Simulation summary

Calculations on CH4 on fluorinated MgO(111) carrying 13.1 bridge-bonded F per nm² (coverage 1.09 per nm², intact) with r²SCAN+rVV10 yield a smallest interatomic distance between non-bonded adsorbate H and surface Mg atoms of 3.40 Å and a largest change in C-H bond length on adsorption of 0.001 Å.